First-principles data

adsorbate-free Cu(100), surface Cu atom (bonded to 8 Cu, and to O of the adsorbate; 0.1 Å above the adsorbate-free surface's top heavy atom; one of 4 alike) beside intact adsorbed O3, coverage 0.99 × 10¹⁴ cm⁻² | RPBE ΔSCF on r2SCAN+rVV10 geometries (remark: at best metastable, as a reacted form is lower) | core-level Cu 2p3/2 binding energy (from the Fermi level, calibrated to one measured line): 932.32 eV | core-level Cu 2p3/2 binding-energy shift (relative to the substrate's own line): -0.49 eV